First-principles data

Compound  Space group  System  Theory  Remark  Result
Na2AgTlF6  R3  under 5 GPa pressure  SG4  -  electron effective mass m* 0.57 m₀
HfMnIrGe  F-43m  -  DFT-HSE06  -  theoretical smallest valence-to-conduction band gap at the same k-point 1.100 eV; isotropic shear modulus μ (Hill approximation) 108.9 GPa; polycrystalline Young's modulus (Hill) 280.5 GPa; C11 363.6 GPa; C12 149.4 GPa; C44 110.1 GPa
Ni4Cu3In3  P2/m  -  HISS  -  mean atomic volume 15.0 Å3/atom
InAlS2  I-42d  -  evGW0@r2SCAN  -  theoretical smallest valence-to-conduction band gap at the same k-point 3.074 eV
Cr2Ru5Rh5  P-4m2  -  rVV10  doubtful: it includes the strain energy of another functional's geometry  formation energy per atom 0.07 eV per atom
HfPd2Cu  P4/mmm  -  DFT (LDA)  -  mean atomic volume 14.7 Å3/atom
MgPb3S2SeTe  I4mm  -  CHGNet 0.3.0 (machine-learned potential)  -  mean atomic volume 28.9 Å3/atom
MgBeZn4S6  Cm  -  PBEsol+D3(BJ)  -  theoretical smallest valence-to-conduction band gap at the same k-point 2.530 eV
RbKNaP  P6_3mc  -  DFT-PBEsol  -  bulk modulus K 17 GPa
Ti4Mn3Pd  P4/mmm  -  PBEsol+DMFT  -  theoretical band-gap energy 0.00 eV
Ca6HfS8  Fm-3m  +1.5% [111] uniaxial strain  DFT-PBEsol  -  mean atomic volume 23.5 Å3/atom
CaCr2S4  P2/m  two-up, one-down spin sequence  rev-vdW-DF2+U+SOC  -  largest local magnetic moment (spin contribution) 3.222 Bohr magnetons; maximum absolute local orbital moment 0.023 Bohr magnetons; ΔE relative to the FM-initialised state -0.436 meV per Cr atom